Q: What does PBEsol give for Mg₂Y₃Sn (P3̄m1)?
A: The volume is 25.8 Å³/atom.

Task: estimate the LDA result for AuS₂Cl (C222₁).
Answer: computed band gap 0.97 eV

Q: What does PBEsol give for Sr₂BeN₂ (I4/mmm) (on the lattice of Ca2BeN2)?
A: The computed smallest direct gap is 0.933 eV.

Q: What does r2SCAN+SOC give for HfZrCSe (P6₃mc) (on the lattice of HfZrCS)?
A: The density of states within about 0.2 eV of the Fermi level is 0.166 states/eV per atom.

Q: What does LDA give for Sr₂MgTeO₆ (C2/m) (on the lattice of Sr2PdTeO6)?
A: The computed band gap is 2.04 eV.

Q: What does SevenNet-0+D3(BJ) (machine-learned potential) give for Li₂H₄O₂BrI (Pmm2)?
A: The shear modulus (Hill average) is 11.85 GPa, the Young's modulus (Hill average) is 30.79 GPa, the Poisson's ratio (Hill average) is 0.299, the longitudinal speed of sound in a polycrystal is 3.623 km/s, the transverse speed of sound in a polycrystal is 1.939 km/s and the elastic Debye temperature is 270.6 K.

Q: What does HSE06 give for SrZn₂GeSi (Fmm2)?
A: The volume is 19.9 Å³/atom.

Q: What does rVV10 give for ZrSn₂Se₆ (C2/m)?
A: The mean distance from the Se site to its 3 nearest neighbours is 2.773 Å.